Computed values

the reaction Mo(CH2CHCH2)Cp(CO)* → MoCp(CO)* + CH2CHCH2* on Mo(110) by harmonic transition-state theory on optB88-vdW//rev-vdW-DF2 (remark: the same calculation in rev-vdW-DF2 missed its lab check on barriers) → log10 k_fwd (s⁻¹) at 200 °C 10.5, log10 k_fwd (s⁻¹) at 300 °C 10.9, log10 k_fwd (s⁻¹) at 400 °C 11.3
pre-reactive complex in the gas-phase insertion reaction of RhCl3 with SiCl2 to give Rh(SiCl3)Cl2, calculated as a singlet by ωB97X-D3(BJ) → length of the extra rhodium-chlorine bond connecting the two reaction partners 2.47 Å, bond order (Mayer) of the additional Rh···Cl bonding interaction between the reactants 0.45, Hirshfeld partial charge summed over the first reactant's atoms -0.08 e
otherwise clean Si(001)-2×1, with its top two layers of Ge, reaction H* + H* → H2(g) (recombinative desorption) at the two atoms of one dimer (Ge-H and Ge-H), surface supercell of 2.36 nm² by r2SCAN+rVV10 (remark: other bonds change too; the surface rearranged as it relaxed) → d(H–H) at the TS (bond formed) 1.11 Å, TS bond length of the shorter of the two Ge–H bonds that are cleaved 1.69 Å, TS bond length of the longer of the two Ge–H bonds that are cleaved 2.02 Å, lower bound on the imaginary frequency of the transition state 1184 cm⁻¹
bare W(110), tetrakis(tert-butoxo)hafnium adsorbed on a full inhibitor layer of trimethoxy(propyl)silane (bound by Si(nPr)(OMe)3 → SiC5H13O2* + CH2O* + ½ H2; 2.0 per nm²), 1.48 nm² cell, gas at 10 Pa by transition-state theory on r2SCAN+rVV10 (remark: not checked against measurements; with estimated vibrations) → log10 θ_eq of the intact molecule at 250 °C, neglecting reactions -7.6
C2H6 on clean Ir(111), molecular adsorption, coverage 0.98 nm⁻² by r2SCAN+rVV10 (remark: this method missed its lab check) → E_ads (negative for stable adsorption) -0.35 eV
amorphous In-Ga-Zn-O (In:Ga:Zn = 3:1:1), hydroxyl's H at interstitial H (charge -1; with two electrons trapped on metals) by LAK on r2SCAN geometries (remark: such values missed their lab check, which had only other elements; a learned potential made the glass; most sites may ionize in a larger cell; most sites include a lasting rearrangement of the glass; most sites are probably less stable than at charge +1) → avg. absolute ²H QCC (C_Q, 15 sites) 0.257 MHz, smallest ²H NMR quadrupolar coupling magnitude C_Q in a set of 15 sites 0.173 MHz, max. absolute ²H QCC (C_Q, 15 sites) 0.302 MHz, standard deviation (1σ) of the magnitude of the ²H quadrupolar coupling constant C_Q over 15 sites 0.037 MHz, size of the quadrupole coupling C_Q of ²H (mean over the 5 sites where its O is bonded to 2 In) 0.276 MHz, mean magnitude of the ²H quadrupolar coupling constant C_Q over the 3 sites whose O is bonded to 2 In and 1 Zn 0.228 MHz
gallium phosphide, ruthenium-for-gallium substitution (RuGa), total magnetic moment 0 μB for q = +1 and 1 μB for q = 0 by hybrid DFT (HSE06) (remark: such values missed their lab check) → lattice relaxation energy in charge state +1, starting from the relaxed structure of charge state 0 0.20 eV, S_HR in charge state +1, from the geometry of charge state 0 10, effective vibrational quantum ħΩ at charge +1 along the generalized coordinate Q between charge states +1 and 0 18 meV, lattice relaxation energy in charge state 0, starting from the relaxed structure of charge state +1 0.21 eV, S_HR in charge state 0, from the geometry of charge state +1 10, effective vibrational quantum ħΩ at charge 0 along the generalized coordinate Q between charge states +1 and 0 19 meV
vacancy-compensated Ca-doped Pca2₁ ZrO2, Ca on 3.12% of cation sites and vacancies on 1.56% of O sites, ε = +1% (biaxial), (001) film, Zr31CaO63 SQS supercell, uniform P reversal, oxygen moving across the cation planes via a Pbcm structure by r2SCAN+rVV10 (remark: not checked against measurements) → barrier height for polarization switching 135.5 meV per formula unit, energy offset of the reversed-polarization state from the starting state, without dopant migration 0.0 meV per formula unit, half the switched polarization along c 66.4 μC cm⁻²
SiOₓ (amorphous, x = 1.5, cell formula Si44O66), one H2 molecule, bottleneck of one cell, ring = 7 Si + 7 O, d(bottleneck center–nearest atom) = 2.29 Å in the unperturbed host, guest–host d_min = 2.36 Å for H···O by transition-state theory on r2SCAN+rVV10 (remark: not checked against measurements; the glass is a bond-switching model; uncertain by an order of magnitude or more; a real film may be far more permeable) → log10 permeability coefficient (mol m⁻¹ s⁻¹ Pa⁻¹) for that cell at 25 °C, dilute gas -19.3, log10 permeability coefficient (mol m⁻¹ s⁻¹ Pa⁻¹) for that cell at 200 °C, dilute gas -16.9, log10 permeability coefficient (mol m⁻¹ s⁻¹ Pa⁻¹) for that cell at 400 °C, dilute gas -15.6, log10 permeability coefficient (mol m⁻¹ s⁻¹ Pa⁻¹) for that cell at 900 °C, dilute gas -14.2
orthorhombic dinickel silicide [Pnma] by r2SCAN + Boltzmann transport (remark: this method missed its lab check) → phonon-limited electron mean free path at 295 K along the a axis, calculated as ρλ divided by the phonon-limited resistivity 6.10 nm, b-axis electron mean free path at 295 K, ρλ/ρ_ph 6.86 nm, λ_c at 295 K, electron mean free path from (ρλ)_c/ρ_ph,c 6.22 nm, current-weighted electron mean free path along the a axis at 295 K 7.25 nm, current-weighted electron mean free path along the b axis at 295 K 8.10 nm, current-weighted electron MFP along c at 295 K 6.84 nm
Cu substituting for W at the (211) twin boundary in C11b WSi2, area per solute atom of 0.85 nm² by DFT-PBEsol (remark: not checked against measurements) → Rice-Wang change in work of separation per solute atom, solute at its most stable site on either fracture surface (negative if embrittling) -1.82 eV
SiHOCH(CH2N(CH3)2)(CH3) adsorbed on Si-terminated NiSi2(111) by r2SCAN+rVV10//rev-vdW-DF2 (remark: the same calculation in rev-vdW-DF2 missed its lab check) → ΔE_f (references: CH4(g), NH3(g), H2O(g), SiH4(g), H2(g)) 3.29 eV
amorphous Si3N4 with surface densities of 4.3 NH2 and 4.3 NH per nm², reaction Ru(PhEt)(Et-chd) → Ru(PhEt)* + Et-chd (Ru(PhEt)(Et-chd) = (1-ethyl-1,4-cyclohexadiene)(ethylbenzene)ruthenium) at a full inhibitor layer of acetylacetone (enol) (bound by Hacac + NH2* → C5H7O2* + NH3; 3.4 per nm²), less one molecule per cell,, 1.16 nm² periodic slab, gas held at 10 Pa by transition-state theory on r2SCAN+rVV10 (remark: not checked against measurements; from a constrained structure, not a true saddle; its edge-sharing tetrahedra may be unusually reactive; one patch of a glass that a learned potential made; the slab has a lower form; with estimated vibrations) → log10 of the prefactor of the reaction from the adsorbed state in s⁻¹ at 250 °C 16.0, log10 of the rate constant from the adsorbed state in s⁻¹ at 250 °C 6.4
In+Ta co-substituted ZrO2 with the tetragonal P42/nmc structure (cation-site fractions: 12.5% In, 12.5% Ta), fully relaxed Zr24In4Ta4O64 supercell, one special quasi-random structure by hybrid DFT (HSE06) (remark: not checked against measurements; the tetragonal cell is distorted, and is tetragonal only on average) → average high-frequency dielectric constant ε_∞ 4.63
ZrZn [Pm-3m] by rev-vdW-DF2 → minimum Zn-Zn distance 3.320 Å, shortest Zn-Zr interatomic distance 2.875 Å, minimum Zr-Zr distance 3.320 Å
Cs single atom + V_Se(top) in free-standing 1H-MoSe2 monolayer by r2SCAN+rVV10 (remark: not checked against measurements) → out-of-plane diffusion barrier across the sheet from the top side, from the landing site 9.67 eV, penetration barrier from below, relative to the landing site 9.20 eV
α-cristobalite SiO2(101) with 4.9 F per nm², recoil ejection of O from the surface, kick 50° from the outward normal at a random open azimuth to the O atom, which has 2 O-Si bonds to the surface and lies 1.42 Å below the highest atom, 1.63 nm² cell at 0 K, one trajectory after a recoil of 14.05 eV by r2SCAN molecular dynamics → peak retarding force on the recoiling oxygen atom 6.34 eV/Å, O height change z − z_0 at the peak restoring force 0.85 Å, exit angle relative to the surface normal as the oxygen breaks free 43 °, surface-parallel component of the O kinetic energy at escape 0.26 eV, total kinetic energy of the slab atoms at the moment the O comes clear 3.08 eV, maximum substrate atom displacement at the moment of O escape 0.91 Å
freestanding (110)-oriented ZrO2 thin film 8 cation layers thick, cut from the ferroelectric orthorhombic Pca2_1 phase, polar axis: c, adsorbed NH3: 1 per face, cell area: 37 Å² by r2SCAN+rVV10 (remark: not checked against measurements) → film-center polar displacement along the bulk polar direction divided by the bulk polar displacement 91 %, magnitude of the cation off-centring relative to the anions, parallel to the surface, at the centre of the film 0.264 Å, out-of-plane polar displacement of cations relative to anions at the film centre (magnitude) 0.000 Å
isolated system of one neutral fluorine atom and one neutral xenon atom, lowest-lying state found, measured from the free-atom dissociation limit by scalar-relativistic LDA (remark: not checked against measurements) → interaction energy ΔE_int at 1.8 Å -0.141 eV, interaction energy ΔE_int at 2 Å -1.142 eV, interaction energy ΔE_int at 2.2 Å -1.380 eV
diffusion of the Al vacancy along the coincidence interface of IrAl(110) with Ta-terminated WC-type TaN(0001), surface cell ratio 9:16, misorientation 5.9°, ε1 = -0.4% and ε2 = -4.2% in TaN by DFT-PBEsol (remark: the same calculation in r2SCAN missed its lab check; an idealized interface) → migration barrier along [001] 1.92 eV, migration barrier along [1-10] 1.92 eV, lowest-direction migration energy relative to bulk -0.54 eV, migration barrier in the easiest direction minus the bulk's, plus the segregation energy 0.34 eV
dissociative electron attachment to gas-phase WO3 yielding WO2⁻ + O by ωB97M-V//ωB97X-D3(BJ) (remark: not checked against measurements) → thermochemical threshold at 0 K 3.83 eV
amorphous Al2O3, one Ar atom, at one cell's bottleneck, in a ring of 5 Al and 5 O atoms, centred 1.87 Å from the nearest atom of the undisturbed glass, closest contact Ar to O 2.41 Å by r2SCAN+rVV10 (remark: a learned potential made the glass; bonds of the glass change) → hop length 4.9 Å, maximum displacement of any glass atom between the initial and final states of the hop 0.8 Å, activation energy for that single hop out of the shallower well (coarser computational settings) 1.02 eV, migration energy E_m for that individual jump from its deeper side, computed with coarser settings 4.10 eV
gas-phase reaction YMe3 + H2O → YMe2(OH) + CH4 by r2SCAN-D4//PBE0-D3(BJ) (remark: not checked against measurements; the reactants first form a complex; the barrier from the reactants' complex may be much higher) → single-step enthalpy of the transition state relative to separated reactants at 298 K -103.4 kJ mol⁻¹
N at the coincidence interface of Ru(0001) with N-terminated wurtzite AlN(000-1), one solute atom per 0.76 nm², matched at 4:3 surface cells, rotated by 30°, AlN strained by 0.5% and 0.5% by RPBE (remark: the same calculation in r2SCAN missed its lab check; an idealized interface, with no sites tried inside the AlN) → ΔW_sep per solute atom (Rice-Wang), solute on the Ru fracture surface, negative for embrittlement -2.41 eV
amorphous In-Ga oxide (In:Ga = 1:2), In atom (with a share of the trapped electrons; neighbours O at 2.07, 2.13, 2.18 and 2.37 Å; nearest metal In at 2.88 Å; 2.19 Å from the defect) at an O vacancy holding one H (charge -1; as H on metal; the missing O was bonded to 4 In; nearest metals In at 2.0 Å, In at 2.1 Å, In at 2.2 Å, In at 2.8 Å and Ga at 3.3 Å) by r2SCAN ΔSCF (remark: not checked against measurements; a learned potential made the glass; metals trap two of the electrons, and in HSE06 such forms are almost never as stable as charge +1; without the cell's charged background, about 0.2 eV higher per unit of positive charge) → In 3d core-level binding energy shift relative to the In average in the defect-free film -0.43 eV
tetragonal SrRu2P2 [I4/mmm], crystal structure from r2SCAN by hybrid DFT (HSE06) → resistivity–mean free path product for transport along a, constant-λ approximation 21.8 ×10⁻¹⁶ Ω m², resistivity–mean free path product for transport along c, constant-λ approximation 24.3 ×10⁻¹⁶ Ω m², resistivity scaling figure of merit ρλ (constant-λ approximation, from orientation-averaged σ) 22.6 ×10⁻¹⁶ Ω m²
hydroxyl-covered monoclinic HfO2(-111) with OH densities of 2.3 nm⁻² (terminal) and 2.3 nm⁻² (bridging), surface Hf atom (bonded to 6 O, and to Br of the adsorbate; 1.9 Å below the adsorbate-free surface's top heavy atom) beside intact adsorbed HBr, surface coverage 0.76 nm⁻² by PBEsol ΔSCF on r2SCAN+rVV10 geometries (remark: its lab check passed, but had no case like this; its calibration, in a metal, may not carry over; at best metastable, as a reacted form is lower; less sure for a transition metal in a compound) → BE(Hf 4f7/2) relative to E_vac of the surface prior to adsorption (single-line experimental calibration) 21.16 eV
BPSG with an atomic ratio B:P:Si = 3:2:14 (modeled as Si28B6P4O75), reaction Si-O + HF → Si-F + H-O of one molecule with one Si-O bond, single 1.6 Å bond picked for low TS energy, attacked Si 4-fold coordinated by O, leaving O 2-fold coordinated by Si, bond angle at that O 138° by rev-vdW-DF2 on r2SCAN+rVV10 geometries (remark: the same calculation in r2SCAN+rVV10 missed its lab check on reaction energies; the glass is a bond-switching model) → reaction energy ΔE referenced to the isolated molecule and the bare glass, negative if favorable -0.20 eV
reaction 5 Al(C2H5)3(g) + TiCl4(g) → TiAl(s) + 4 Al(C2H5)2Cl(g) + 7/2 C2H4(g) + 7/2 C2H6(g) by r2SCAN+rVV10//rev-vdW-DF2 (remark: this method missed its lab check, putting depositions too far uphill) → electronic energy of reaction -0.26 eV, ΔG_rxn (200 °C, each gas at 1 bar) -3.48 eV, ΔG_rxn (300 °C, each gas at 1 bar) -4.12 eV, ΔG_rxn (400 °C, each gas at 1 bar) -4.74 eV
RP-type layered perovskite Sr3Hf2O7, (001) film at +2% biaxial strain, space group Cmc21 by HSE06 on r2SCAN+rVV10 geometries (remark: not checked against measurements) → calculated electronic band gap 5.5 eV
fluorinated wurtzite ZnO(0001), with 5.6 bridging F per nm², surface Zn atom (bonded to 3 O and 2 F; 1.1 Å below the surface's top heavy atom; one of 6 alike) by PBEsol ΔSCF on r2SCAN+rVV10 geometries (remark: its lab check passed, but had no case like this; the slab has an unscreened polarization field; its calibration, in a metal, may not carry over) → vacuum-referenced Zn 2p3/2 core-level binding energy calibrated against one experimental peak 1027.09 eV
elementary step SiIN(CH3)2* → SiN(CH3)2* + I* on the Si-terminated (210) surface of TiSi (cell with b < c < a) by harmonic transition-state theory on optB88-vdW//rev-vdW-DF2 (remark: the same calculation in rev-vdW-DF2 missed its lab check on barriers) → log10 k_fwd (s⁻¹) at 200 °C 12.5, log10 k_fwd (s⁻¹) at 300 °C 12.5, log10 k_fwd (s⁻¹) at 400 °C 12.5, log10 of the reverse rate constant in s⁻¹ at 300 °C, per site at unit coverages 12.7